ruthenium monoaluminide (Pm-3m), isolated 1.9 nm thick (110) slab, 9 atomic layers, with 7.9 N atoms/nm² adsorbed in an ordered layer on the top face, 300 K, current along [1-10]; RPBE on rescaled r2SCAN geometries (remark: not checked against measurements; for the clean film: functionals differ widely on its moments); ballistic conductance ratio G/G_clean (same crystallographic direction): 0.769